DFT results

YHf2 [R-3m] by r²SCAN -> electronic density of states near the Fermi level (within about 0.2 eV) 1.092 states/eV per atom, mean Fermi speed 2.914 10⁵ m/s, direction-averaged ω_p 3.364 eV, Drude plasma frequency for light polarized in the basal plane 3.539 eV, ρ × λ (directional average) 15.23 10⁻¹⁶ Ω m², ρλ figure of merit for basal-plane transport 13.79 10⁻¹⁶ Ω m²
N6 Nb5 Ti1 [P-62m] by PBEsol -> electrical resistivity at 300 K 25 μΩ cm